First-principles data

single Ru adatom on 0.25 ML N/Ru(0001)
functional: PBEsol
remark: the same calculation in r2SCAN+rVV10 missed its lab check on metal adatoms; functionals disagree on its spin; the added element's arrangement is assumed
adsorption energy from the free atom (negative if bound): -5.739 eV

the aqueous cleavage of the Ge-O bond of GeCl2(OH)-OGeH3 (a cluster model of GeO2) by water, 3 further explicit waters, in pure water, associative path
functional: B3LYP-D4/C-PCM
remark: this method missed its lab check
Gibbs energy rise at 25 °C (between the two points that set ωB97M-V's barrier): 32.5 kJ/mol

the reaction CH2NCH* → CH2* + HCN* on Hf/N-terminated HfN(100)
functional: RPBE//rev-vdW-DF2
remark: not checked against measurements; the program warned about an electronic state
reaction energy (each species adsorbed separately): -0.20 eV

fluorite-type cobalt disilicide, Co-vacancy-assisted migration of Co-site W, path: the lowest for long-range travel
functional: PBEsol
remark: not checked against measurements
lowest principal value of the saddle's elastic dipole less the ground state's orientation average (positive if it expands the crystal): -2.0 eV
middle principal value of the saddle's elastic dipole less the ground state's orientation average (positive if it expands the crystal): 7.4 eV
highest principal value of the saddle's elastic dipole less the ground state's orientation average (positive if it expands the crystal): 12.6 eV

isolated neutral Mn–As diatomic system, lowest electronic state found
functional: scalar-relativistic r2SCAN
energy of the next electron configuration found above the lowest (2 Å apart): 0.55 eV
energy of the next electron configuration found above the lowest (2.2 Å apart): 0.47 eV

monoclinic InGaZnO₄ (IGZO) in P2/m, Fᵢ–Al_{Ga} center, Ga and Zn ordered in rows, charge 0, spin 1/2, about C1 symmetry, nucleus: Ga with 5 O at 1.87 to 2.14 Å, 3.44 Å from the atom with the most spin
functional: PBEsol on HSE06 geometries
remark: the isotropic part lacks core polarization
isotropic ⁶⁹Ga hyperfine coupling a: -31.6 MHz
axial ⁶⁹Ga hyperfine coupling b (A∥ = a + 2b): 1.24 MHz

gaseous Rh(NO), name: nitrosylrhodium
functional: ωB97M-V//ωB97X-D3(BJ)
Rh 4d share of the orbital emptied by vertical ionization: 71 %
Rh 5s share of the orbital emptied by vertical ionization: 16 %
N 2s share of the orbital emptied by vertical ionization: 5 %
root-mean-square radius of the orbital emptied by vertical ionization: 1.3 Å

single Cu adatom on Mo(110) with Zr in a quarter of its top layer
functional: r2SCAN+rVV10
remark: not checked against measurements; the added element's arrangement is assumed
hopping diffusion barrier in the easiest direction: 0.682 eV